Simulation summary

acid hydrolysis of the Ta–O bond in the Ta<sub>2</sub>O<sub>5</sub> cluster model TaO(OH)<sub>2</sub>-OTaO(OH)<sub>2</sub> by aqueous H<sub>3</sub>O⁺, 1 further explicit water, etchant at 1 mol/L, hydrolysis / B3LYP-D4/C-PCM (remark: this method missed its lab check; rough, as its top isn't a saddle; the metal has fewer neighbors than in many solids, so may react far more easily than its film; the metal may hold too few waters; with so few waters the separated reactants lie too high, so the etchant seems too reactive; ωB97M-V's barriers on metals are below measured ones; forms with a further bridge, which can be much lower, were left out) / ΔG at 25 °C from the lower to the upper of the two points defining the ωB97M-V barrier: 41.4 kJ/mol